Co₂PtNiGe₈ (space group #12) (ε_biax = +1.6% in the (001) plane) was studied in PET-OMat-S (machine-learned potential), where its E(ε) − E(0) equals 2.840 meV per atom and its average in-plane stress (tensile positive) equals 1.888 GPa. GeSi2 (space group C2/m) (-3% biaxial strain in the (001) plane) was studied in DFT-HSE06, where its calculated E_g equals 0.77 eV. Cu3Au-type Pt₃Ni was studied in EAM (force field), where its Hill shear modulus equals 74.23 GPa, its Hill-averaged Young's modulus equals 203.7 GPa, its elastic stiffness constant C11 equals 332.8 GPa, its elastic stiffness constant C12 equals 231.6 GPa, its elastic stiffness constant C44 equals 95.95 GPa and its isotropic Poisson ratio (VRH) equals 0.372. CrFeNi₂ (space group #47) was studied in MACE-MPA-0 (machine-learned potential), where its Hill shear modulus equals 103.5 GPa, its Hill-averaged Young's modulus equals 262.0 GPa, its highest zone-center phonon frequency of the computed cell equals 287.7 cm-1, its isotropic Poisson ratio (VRH) equals 0.265, its speed of sound (longitudinal, polycrystalline) equals 6.274 km s⁻¹ and its polycrystalline transverse sound velocity equals 3.547 km s⁻¹. TaAl (space group Cmmm) was studied in WC, where its near-Fermi-level density of states (DOS, window half-width ≈ 0.2 eV) equals 0.361 states/eV per atom and its ⟨v_F⟩ equals 5.668 10⁵ m/s. SrSn₂ (space group #191) (keeping the SrGa₂ lattice) was studied in DFT (LDA) (remark: doubtful), where its ⟨v_F⟩ equals 6.212 10⁵ m/s. BaPd5 (space group P6/mmm) was studied in DFT-PBE, where its near-Fermi-level density of states (DOS, window half-width ≈ 0.2 eV) equals 0.892 states/eV per atom. Within DFT-PBE, ScInN₂ (space group #6) is found to have a calculated E_g of 1.48 eV. Within DFT-PBEsol, Ag₅PS₄Cl₂ (space group #38) (+1% axial strain in the [001] direction) is found to have a largest Ag–ligand distance in the first coordination shell of 2.597 Å and a mean lateral strain ε_lat of -0.357 %. Within DFT-PBE, PbSi₄C₅ (space group #160) is found to have a calculated lowest direct band-gap energy E_dir of 0.995 eV. BaAl₂TiO₆ (space group #155) was studied in rigid-ion Morse (force field) (remark: without LO-TO splitting), where its top zone-centre optical mode equals 847 cm-1. Within DFT-r2SCAN, ScInO3 (space group R3c) (+1% biaxial strain in the (10-10) plane) is found to have a calculated E_g of 3.44 eV.